SevenNet-0 (machine-learned potential) predicts that Ta₈Nb₂CrMo in I4/mmm has a cell volume per atom of 17.6 A^3/atom.
PBEsol+D3(BJ) gives a sheet of Sn2GeSe6 (-0.5% biaxial strain in its plane) a ΔE vs. the undeformed cell of 0.616 meV per atom and an average in-plane stress σ_2D (+ tensile, − compressive) of -0.471 N/m.